DFT results

HSE06 on r2SCAN geometries gives a metal with a share of the trapped electrons at an O vacancy holding one H (charge -1; with two electrons trapped on metals) in amorphous In-Ga mixed oxide with a molar In-to-Ga ratio of 1:5 (remark: such values missed their lab check, which had only other elements; a learned potential made the glass; some sites may ionize in a larger cell; some sites include a lasting rearrangement of the glass; most sites are probably less stable than at charge +1) a mean magnitude of the ¹¹⁵In quadrupolar coupling constant C_Q over 13 sites where that atom is In of 333 MHz, a ¹¹⁵In nuclear quadrupole coupling constant C_Q (absolute value, minimum over 13 indium sites) of 125 MHz, a ¹¹⁵In C_Q magnitude (max. of 13 In sites) of 483 MHz and a 1σ spread in the magnitude of C_Q(¹¹⁵In) across 13 In sites of 87 MHz.
HSE06 on r2SCAN geometries gives the nearest metal to an H on metal at an O vacancy holding two H (charge 0) in amorphous In-Zn oxide (In:Zn = 5:1) (remark: such values missed their lab check, which had only other elements; a learned potential made the glass; some sites aren't minima in HSE06; some sites include a lasting rearrangement of the glass) a mean magnitude of the ¹¹⁵In quadrupolar coupling constant C_Q over 12 sites where that atom is In of 271 MHz, a ¹¹⁵In nuclear quadrupole coupling constant C_Q (absolute value, minimum over 12 indium sites) of 146 MHz, a ¹¹⁵In C_Q magnitude (max. of 12 In sites) of 421 MHz, a 1σ spread in the magnitude of C_Q(¹¹⁵In) across 12 In sites of 86 MHz, a size of the quadrupole coupling C_Q of ¹¹⁵In, mean over the 6 sites where it's bonded to 4 O and 1 H of 280 MHz and a size of the quadrupole coupling C_Q of ¹¹⁵In, mean over the 3 sites where it's bonded to 5 O and 1 H of 318 MHz.
HSE06 on r2SCAN geometries predicts that a metal with a share of the trapped electrons at an O vacancy (charge 0) in amorphous In-Ga-Zn oxide (In:Ga:Zn = 1:4:1) (remark: such values missed their lab check, which had only other elements; a learned potential made the glass; some sites may ionize in a larger cell; some sites include a lasting rearrangement of the glass) has a mean magnitude of the ¹¹⁵In quadrupolar coupling constant C_Q over 10 sites where that atom is In of 279 MHz, a ¹¹⁵In nuclear quadrupole coupling constant C_Q (absolute value, minimum over 10 indium sites) of 103 MHz, a ¹¹⁵In C_Q magnitude (max. of 10 In sites) of 511 MHz and a 1σ spread in the magnitude of C_Q(¹¹⁵In) across 10 In sites of 134 MHz.
r2SCAN gives the metal atom (of those within 4 Å) whose 1s level changes most at an O vacancy (charge +2) in amorphous phase of In-Ga-Zn-O with 4:1:1 cation stoichiometry (remark: such values missed their lab check, which had only other elements; a learned potential made the glass; most sites include a lasting rearrangement of the glass) a mean magnitude of the ¹¹⁵In quadrupolar coupling constant C_Q over 22 sites where that atom is In of 241 MHz, a ¹¹⁵In nuclear quadrupole coupling constant C_Q (absolute value, minimum over 22 indium sites) of 93 MHz, a ¹¹⁵In C_Q magnitude (max. of 22 In sites) of 386 MHz and a 1σ spread in the magnitude of C_Q(¹¹⁵In) across 22 In sites of 78 MHz.
r2SCAN gives the metal atom (of those within 4 Å) whose 1s level changes most at interstitial H (charge +1) in amorphous phase of In-Ga-Zn-O with 3:2:1 cation stoichiometry (remark: such values missed their lab check, which had only other elements; a learned potential made the glass; some sites include a lasting rearrangement of the glass) a mean magnitude of the ¹¹⁵In quadrupolar coupling constant C_Q over 12 sites where that atom is In of 257 MHz, a ¹¹⁵In nuclear quadrupole coupling constant C_Q (absolute value, minimum over 12 indium sites) of 108 MHz, a ¹¹⁵In C_Q magnitude (max. of 12 In sites) of 408 MHz and a 1σ spread in the magnitude of C_Q(¹¹⁵In) across 12 In sites of 94 MHz.
LAK on r2SCAN geometries predicts that the nearest metal to an H on metal at interstitial H (charge -1) in amorphous phase of In-Ga-Zn-O with 10:1:1 cation stoichiometry (remark: such values missed their lab check, which had only other elements; a learned potential made the glass; some sites aren't minima in HSE06; some sites include a lasting rearrangement of the glass; most sites probably have a lower form) has a mean magnitude of the ¹¹⁵In quadrupolar coupling constant C_Q over 24 sites where that atom is In of 257 MHz, a ¹¹⁵In nuclear quadrupole coupling constant C_Q (absolute value, minimum over 24 indium sites) of 146 MHz, a ¹¹⁵In C_Q magnitude (max. of 24 In sites) of 379 MHz, a 1σ spread in the magnitude of C_Q(¹¹⁵In) across 24 In sites of 59 MHz, a size of the quadrupole coupling C_Q of ¹¹⁵In, mean over the 10 sites where it's bonded to 4 O and 1 H of 281 MHz and a size of the quadrupole coupling C_Q of ¹¹⁵In, mean over the 14 sites where it's bonded to 5 O and 1 H of 240 MHz.
HSE06 on r2SCAN geometries gives a metal with a share of the trapped electrons at an O vacancy (charge 0) in amorphous In-Zn oxide (In:Zn = 1:5) (remark: such values missed their lab check, which had only other elements; a learned potential made the glass; some sites may ionize in a larger cell; some sites include a lasting rearrangement of the glass) a mean magnitude of the ¹¹⁵In quadrupolar coupling constant C_Q over 11 sites where that atom is In of 220 MHz, a ¹¹⁵In nuclear quadrupole coupling constant C_Q (absolute value, minimum over 11 indium sites) of 81 MHz, a ¹¹⁵In C_Q magnitude (max. of 11 In sites) of 369 MHz, a 1σ spread in the magnitude of C_Q(¹¹⁵In) across 11 In sites of 107 MHz, a mean absolute ¹¹⁵In NQCC (C_Q) for the 5 sites with 3 O in the first coordination shell of 305 MHz and a mean absolute ¹¹⁵In NQCC (C_Q) for the 5 sites with 4 O in the first coordination shell of 153 MHz.
r2SCAN gives a metal with a share of the trapped electrons at an O vacancy holding one H (charge -1; with two electrons trapped on metals) in amorphous In-Zn mixed oxide with a molar In-to-Zn ratio of 1:2 (remark: such values missed their lab check, which had only other elements; a learned potential made the glass; most sites may ionize in a larger cell; some sites include a lasting rearrangement of the glass; most sites are probably less stable than at charge +1) a mean magnitude of the ¹¹⁵In quadrupolar coupling constant C_Q over 21 sites where that atom is In of 258 MHz, a ¹¹⁵In nuclear quadrupole coupling constant C_Q (absolute value, minimum over 21 indium sites) of 156 MHz, a ¹¹⁵In C_Q magnitude (max. of 21 In sites) of 418 MHz, a 1σ spread in the magnitude of C_Q(¹¹⁵In) across 21 In sites of 63 MHz, a mean absolute ¹¹⁵In NQCC (C_Q) for the 6 sites with 3 O in the first coordination shell of 303 MHz and a mean absolute ¹¹⁵In NQCC (C_Q) for the 10 sites with 4 O in the first coordination shell of 232 MHz.
LAK on r2SCAN geometries predicts that a metal with a share of the trapped electrons at an O vacancy (charge 0) in amorphous In-Zn mixed oxide with a molar In-to-Zn ratio of 1:1 (remark: such values missed their lab check, which had only other elements; a learned potential made the glass; some sites may ionize in a larger cell; some sites aren't minima in HSE06; some sites include a lasting rearrangement of the glass) has a mean absolute ¹¹⁵In NQCC (C_Q) for the 6 sites with 5 O in the first coordination shell of 183 MHz.
LAK on r2SCAN geometries gives the nearest metal to an H on metal at an O vacancy holding two H (charge 0) in amorphous phase of In-Ga-Zn-O with 3:1:2 cation stoichiometry (remark: such values missed their lab check, which had only other elements; a learned potential made the glass; some sites include a lasting rearrangement of the glass) a mean magnitude of the ¹¹⁵In quadrupolar coupling constant C_Q over 8 sites where that atom is In of 194 MHz, a ¹¹⁵In nuclear quadrupole coupling constant C_Q (absolute value, minimum over 8 indium sites) of 102 MHz, a ¹¹⁵In C_Q magnitude (max. of 8 In sites) of 280 MHz, a 1σ spread in the magnitude of C_Q(¹¹⁵In) across 8 In sites of 56 MHz, a size of the quadrupole coupling C_Q of ¹¹⁵In, mean over the 3 sites where it's bonded to 4 O and 1 H of 185 MHz and a size of the quadrupole coupling C_Q of ¹¹⁵In, mean over the 3 sites where it's bonded to 5 O and 1 H of 221 MHz.
r2SCAN gives a metal with a share of the trapped electrons at interstitial H (charge -1; with two electrons trapped on metals) in amorphous In-Ga mixed oxide with a molar In-to-Ga ratio of 3:1 (remark: such values missed their lab check, which had only other elements; a learned potential made the glass; most sites may ionize in a larger cell; some sites aren't minima in HSE06; most sites include a lasting rearrangement of the glass; most sites are probably less stable than at charge +1) a mean magnitude of the ¹¹⁵In quadrupolar coupling constant C_Q over 48 sites where that atom is In of 263 MHz, a ¹¹⁵In nuclear quadrupole coupling constant C_Q (absolute value, minimum over 48 indium sites) of 67 MHz, a ¹¹⁵In C_Q magnitude (max. of 48 In sites) of 565 MHz, a 1σ spread in the magnitude of C_Q(¹¹⁵In) across 48 In sites of 99 MHz, a mean absolute ¹¹⁵In NQCC (C_Q) for the 11 sites with 3 O in the first coordination shell of 344 MHz and a mean absolute ¹¹⁵In NQCC (C_Q) for the 24 sites with 4 O in the first coordination shell of 258 MHz.
LAK on r2SCAN geometries gives the nearest metal to an H on metal at an O vacancy holding one H (charge -1; with two electrons trapped on metals) in amorphous phase of In-Ga-Zn-O with 3:1:1 cation stoichiometry (remark: such values missed their lab check, which had only other elements; a learned potential made the glass; most sites may ionize in a larger cell; some sites include a lasting rearrangement of the glass; most sites are probably less stable than at charge +1) a mean magnitude of the ¹¹⁵In quadrupolar coupling constant C_Q over 11 sites where that atom is In of 284 MHz, a ¹¹⁵In nuclear quadrupole coupling constant C_Q (absolute value, minimum over 11 indium sites) of 153 MHz, a ¹¹⁵In C_Q magnitude (max. of 11 In sites) of 433 MHz, a 1σ spread in the magnitude of C_Q(¹¹⁵In) across 11 In sites of 75 MHz, a size of the quadrupole coupling C_Q of ¹¹⁵In, mean over the 4 sites where it's bonded to 4 O and 1 H of 336 MHz and a size of the quadrupole coupling C_Q of ¹¹⁵In, mean over the 6 sites where it's bonded to 5 O and 1 H of 250 MHz.